Calculated properties

Q: What does HSE06-D3(BJ)//r2SCAN+rVV10 give for TiI4 adsorbed on methyl-functionalized amorphous SiO₂ (model of SiOCH) with 2.8 Si-CH₃/nm² and 1.4 OH/nm² (supercell area of 1.45 nm²) (remark: not checked against measurements; one patch of a glass that a learned potential made; the slab may have a lower form)?
A: The molecular adsorption energy (negative if bound) is -0.92 eV.